| crystal | space group | system | method | remark | result |
|---|---|---|---|---|---|
| PbHCl | P63/mmc | (11-20) surface, 5.9 Å film | PBE | doubtful: it includes the strain energy of another functional's geometry | specific surface energy 0.13 J/m2 |
| RuIr$_2$ | P$\bar{3}$m1 | - | PBEsol | - | density of states within about 0.2 eV of the Fermi energy 0.922 states/eV per atom; ⟨v$_F$⟩ 6.300 10⁵ m/s |
| ordered Sc$_{0.75}$Al$_{0.25}$N | Pm$\bar{3}$m | - | PBE | - | cell parameter a 4.436 Å; density 4.144 g/cm³; average nearest-neighbor distance ⟨d$_{NN}$⟩ 2.218 Å; mean bond length at the Al site for 6-fold coordination 2.218 Å |
| ZrSeF$_2$ | P4/mmm | neutral Zr monovacancy, supercell of 32 atoms | HSE06@PBE | - | calculated largest E$_g$ near the Fermi energy 2.326 eV; calculated HOMO-LUMO gap 2.326 eV |
| SnCuO$_2$ | P4mm | two-dimensional (2D) nanosheet, 1L nanosheet | LDA | doubtful | density of states within about 0.2 eV of the Fermi energy 0.256 states/eV per atom |
| SiP | - | neutral P vacancy (site 2 of 3) in a sheet, 36-atom cell, Si-rich | MACE-MPA-0 (machine-learned potential) | - | formation energy E$_f$ 1.14 eV |
| Pb$_2$SnTiO$_6$ | P4mm | neutral Sn-on-Ti antisite defect, supercell of 40 atoms | HSE06 | - | calculated largest E$_g$ near the Fermi energy 3.677 eV; calculated HOMO-LUMO gap 3.677 eV |
| Na$_2$ZrSe$_3$ | P$\bar{1}$ | - | PBEsol | - | density 4.414 g/cm³; average nearest-neighbor distance ⟨d$_{NN}$⟩ 2.669 Å; cell parameter a 5.649 Å; unit-cell edge length b 6.865 Å; c-axis length 8.455 Å; mean bond length at the Zr site for 4-fold coordination 2.635 Å |